Computed values

Bi-doped Σ9 (221)[1-10] symmetric tilt grain boundary of fcc Al, substitutional at an Al site 2.5 Å from the GB plane, one solute per 0.96 nm²; DFT-r2SCAN (remark: this method missed its lab check); segregation energy relative to a substitutional site in bulk Al (negative = favorable segregation) -0.56 eV